* AuS (I4_1/a): r2SCAN+rVV10 volume 19.9 Å³ per atom
* TiVTc2 (P4/mmm): r²SCAN volume 14.2 Å³ per atom
* Ag3AsSe4 (I-42m): r²SCAN volume 26.1 Å³ per atom
* NO2F (Cmcm): r2SCAN+rVV10 volume 13.0 Å³ per atom